V$_2$CTe$_2$ (space group P$\bar{3}$m1) was studied in r2SCAN+rVV10, where its R at λ = 450 nm equals 48 %, its R at λ = 550 nm equals 40 %, its R at λ = 633 nm equals 52 % and its R at λ = 650 nm equals 52 %.